Calculated properties

Hf0.5Zr0.5O2:Y (Pca2₁, 6.25% cation-site substitution, 1.56% of O sites vacant for charge balance), (111)-oriented film at -2% epitaxial strain, biaxial, one Hf15Zr15Y2O63 special quasirandom structure, uniform switching in which polar layers become spacers and vice versa
functional: PBEsol
remark: the same calculation in r2SCAN+rVV10 missed its lab check; real films switch at far lower fields
intrinsic coercive field from the path's steepest slope (forward): 7.9 MV/cm
intrinsic coercive field from the path's steepest slope (backward): 6.4 MV/cm

threefold-coordinated C atom with one dangling bond and three Si neighbours, near the interface between Al2O3 and 4H-SiC(0001), 1.0 Å into the 4H-SiC from interface 2, the C face, (000-1), of 4H-SiC against Al2O3, total charge 0, reaction: among the atoms of C• + H2, a step that breaks C-H and Al-H and forms C-H, Al-H and Al-H
functional: LC-ωPBE
remark: one path at one site in one model; the dangling bond's spin starts on another atom; an end point may not be fully relaxed; the path dips below its start; the same calculation in HSE06 missed its lab check
reaction energy (final less initial state): -0.51 eV

monoclinic zirconia, Sb_{Zr}, charge state -1
functional: r2SCAN
Bader charge of O (one atom 4.5 Å from the defect's centre): -1.30 e

gas-phase reaction Ni(C2Me2)(CO)3 → Ni(CO)3 + butyne, C2Me2: 2-butyne, butyne: 2-butyne
functional: PBE0-D3(BJ)
remark: this method missed its lab check
bond dissociation enthalpy at 298 K: 56.7 kJ/mol
reaction entropy at 298 K and 1 bar: 148 J/(mol K)

amorphous HfO2 with 6.7 OH/nm², reaction O-H* + HfCp2Me2 → O-Hf(C5H5)2Me* + CH4 (HfCp2Me2 = bis(cyclopentadienyl)dimethylhafnium) at a full inhibitor layer of acetic acid (bound by AcOH + OH* → C2H3O2* + H2O; 6.7 per nm²), less one molecule per cell,, 10 Pa gas pressure, 1.19 nm² cell
functional: transition-state theory on rev-vdW-DF2//r2SCAN+rVV10
remark: not checked against measurements; a surface atom is drawn up, over an unknown barrier; one patch of a glass that a learned potential made; with estimated vibrations
Arrhenius activation energy of desorption of the gaseous product (250 °C): 0.11 eV
log10 of the rate constant of desorption of the gaseous product in s⁻¹ (250 °C): 11.9

the gas-phase dissociation InMe2(NHMe) → InMe2 + NHMe
functional: PBE0-D3(BJ)//ωB97X-D3(BJ)
remark: not checked against measurements
bond dissociation energy at 0 K: 2.79 eV

amorphous Al2O3 with 7.2 OH/nm², reaction Mo(CO)6 → Mo(CO)5* + CO at a full inhibitor layer of ethanol (bound by EtOH + OH* → C2H5O* + H2O; 5.4 per nm²), 10 Pa gas pressure, 1.11 nm² cell
functional: transition-state theory on rev-vdW-DF2//r2SCAN+rVV10
remark: not checked against measurements; a higher saddle may lie on the way; a surface atom is drawn up, over an unknown barrier; an unconfirmed saddle; one patch of a glass that a learned potential made; the slab has a lower form; with estimated vibrations
log10 of the rate constant of the reaction from the adsorbed state in s⁻¹ (250 °C): -16.2

Cu (copper) (space group Fm-3m, No. 225), cleavage through a sheet of Te on Cu sites in the (111) plane, 4.52 Te atoms/nm² (1 per 4 primitive surface cells), charge-neutral supercell, cleaved between atomic layers 2.06 Å apart
functional: r2SCAN
rigid separation energy (at a rigid opening of 0.25 Å): 0.153 J/m²
rigid separation energy (at a rigid opening of 0.45 Å): 0.396 J/m²
rigid separation energy (at a rigid opening of 0.65 Å): 0.647 J/m²
rigid separation energy (at a rigid opening of 0.9 Å): 0.921 J/m²
rigid separation energy (at a rigid opening of 1.4 Å): 1.297 J/m²
rigid separation energy (at a rigid opening of 2.2 Å): 1.583 J/m²

bare Si(100), with buckled dimers (p(2×2)), F atom (in F3Si; bonded to Si; one of 3 alike) of reacted SiF4 (split into F3Si (on Si) and F (on Si)), coverage 0.85 per nm²
functional: HSE06 ΔSCF on r2SCAN+rVV10 geometries
remark: its lab check passed, but had no case like this; other products may be lower
core-level F 1s binding energy (from the vacuum level of the adsorbate-free surface, calibrated to one measured line): 691.70 eV

a-InGaZnO (In:Ga:Zn = 1:3:2), O atom (neighbours Ga at 1.86 Å (which has 3 O), Ga at 1.90 Å (4 O), In at 2.10 Å (5 O); 2.29 Å from the defect) at an O vacancy (charge +1; the missing O was bonded to 1 In, 1 Ga and 1 Zn; nearest metals Ga at 1.7 Å, Zn at 2.0 Å, In at 2.5 Å, Ga at 3.1 Å and In at 3.4 Å)
functional: HSE06 on r2SCAN geometries
remark: a learned potential made the glass; this form is never the stable one in HSE06
net s spin on the atom (in its PAW sphere): 0.007 electrons
net p spin on the atom (in its PAW sphere): 0.041 electrons

W2B (ditungsten boride) (space group I4/mcm, No. 140)
functional: RPBE//rev-vdW-DF2
remark: not checked against measurements
formation energy: -0.26 eV/atom
experimental value: formation enthalpy = -65.3 kJ/mol (tetragonal C16 CuAl2-type, 298 K)

α-cristobalite SiO2(101) with 4.9 NH2 per nm², reaction aniline → NHPh* + H* (by N-H scission, opening one of the surface's Si-O bonds), 1.63 nm² cell
functional: ωB97M-V//r2SCAN+rVV10
remark: r2SCAN+rVV10 missed its lab check on barriers; the slab has a lower form; the surface is metastable, as it has a lower form
activation barrier (from the adsorbed state): 2.28 eV
transition-state energy (relative to the separated reactants): 1.53 eV